r2SCAN+rVV10 predicts that the (10-12) surface of BiSn3Te2 [P-3m1] has a work function of 4.2 eV. r2SCAN+rVV10 predicts that Cd2Sn2SbP3 [C2] has a lattice thermal conductivity along a at 300 K by the Boltzmann equation in r2SCAN of 8.29 W/(m K), a lattice thermal conductivity along b at 300 K by the Boltzmann equation in r2SCAN of 7.62 W/(m K), a lattice thermal conductivity along c at 300 K by the Boltzmann equation in r2SCAN of 9.09 W/(m K), a free path beyond which half of the heat is carried at 300 K by the Boltzmann equation in r2SCAN of 261.2 nm, a mean lattice thermal conductivity with one isotope of each element at 300 K by the Boltzmann equation in r2SCAN of 8.57 W/(m K) and a share of the heat-carrying phonons' scattering that is by four-phonon collisions at 300 K by the Boltzmann equation in r2SCAN of 15.5 %. r²SCAN predicts that ScHfPS2 [P3m1] has a shear modulus of 18 GPa and a Young's modulus of 46 GPa. r2SCAN+U gives CuLaO2 [Pa-3] a formation energy of -2.4 eV per atom. r2SCAN+rVV10 predicts that Mg2N2Ta [R-3m] has a formation energy of -1.0 eV per atom. r²SCAN predicts that LaN2 [C2/c] has a resistivity at 300 K of 24 μΩ cm. r2SCAN+rVV10 predicts that As2PdSe5Tl2(100) [C2/c] has a surface energy of 0.2 J/m². r²SCAN predicts that Mg6WO8 [Cmmm] has a computed Kane energy of the transition across the least direct gap of 0.00 eV. HSEsol predicts that Br19LiRb4Sn8Te [P1] has a volume of 32 Å³ per atom. r²SCAN gives Hg3S4Se2Zn3 [P-4m2] a density of 6.34 g/cm³, an energy above competing phases of 60 meV/atom and a cohesive energy of 2.45 eV/atom. r2SCAN+U gives BiK2Ni2O12V3 [I4_1/acd] a volume of 13 Å³ per atom. HSE predicts that Ba2CsFO4Si [I4/mcm] has a computed least direct gap of 5.97 eV.